Crystal, Case, Theory, Remark, ¹⁷O quadrupolar coupling constant C_Q [MHz]
melt-quenched amorphous InGaZnO₄ (quench rate 3 K/ps), "O atom (bonded to 1 Ga and 2 Zn; 2.75 Å from the defect) at interstitial H (charge +1; as a hydroxyl; nearest metals Zn at 2.6 Å, Ga at 2.6 Å, Zn at 2.7 Å, In at 2.8 Å and In at 3.2 Å)", LAK on r2SCAN geometries, such values missed their lab check; a learned potential made the glass; includes a lasting rearrangement of the glass, 4.89